Computed values

1. diffusion of Nb along the Σ3 (111) symmetric tilt grain boundary with a [1-10] tilt axis in bcc Mo: RPBE (remark: the same calculation in r2SCAN missed its lab check) Q along [1-10] (formation + migration) 2.12 eV, Q along [11-2] (formation + migration) 2.12 eV, change in diffusion activation energy from bulk to boundary (direction of lowest activation energy) -1.86 eV, difference between grain-boundary and bulk activation energies plus segregation energy (lowest-barrier direction) -1.90 eV
2. Mo diffusing along the Σ11 (113)[1-10] STGB of fcc Ir: r²SCAN (remark: this method missed its lab check) Q along [1-10] (formation + migration) 2.78 eV, Q along [33-2] (formation + migration) 4.13 eV, change in diffusion activation energy from bulk to boundary (direction of lowest activation energy) -1.85 eV, difference between grain-boundary and bulk activation energies plus segregation energy (lowest-barrier direction) -1.89 eV
3. Ta diffusion in fcc Rh along the Σ3 (112) symmetric tilt grain boundary with tilt axis [1-10]: r²SCAN (remark: this method missed its lab check) Q along [1-10] (formation + migration) 2.65 eV, Q along [11-1] (formation + migration) 2.81 eV, change in diffusion activation energy from bulk to boundary (direction of lowest activation energy) -1.07 eV, difference between grain-boundary and bulk activation energies plus segregation energy (lowest-barrier direction) -1.17 eV
4. S diffusion along the Σ7 (21-30)[0001] symmetric tilt grain boundary in hcp Ru: r²SCAN (remark: this method missed its lab check) Q along [0001] (formation + migration) 1.24 eV
5. grain boundary diffusion of B along the Σ5 (210)[001] symmetric tilt grain boundary in fcc Cu: r²SCAN (remark: this method missed its lab check) Q along [001] (formation + migration) 1.02 eV